We ran r²SCAN+rVV10 on Cl$_7$H$_3$N$_2$Si$_3$ (P1, #1) and found that its magnetic moment is 0.00 μB/atom.